{"compound": "fluorinated m-HfO2(-111) at a coverage of 18.3 F atoms nm⁻²", "system": "surface Hf atom (bonded to 3 O and 5 F, and to N of the adsorbate; 1.6 Å below the adsorbate-free surface's top heavy atom) beside intact adsorbed Zr(NMe2)4, surface coverage 0.76 nm⁻²", "method": "r²SCAN on r²SCAN+rVV10 geometries", "remark": "the surface is metastable, as it has a lower form; a bond of the surface opens; less sure, as electrons probably drifted into a level that the hole pulls down", "Hf Bader charge (core-hole state, incl. hole charge) [e]": 2.79}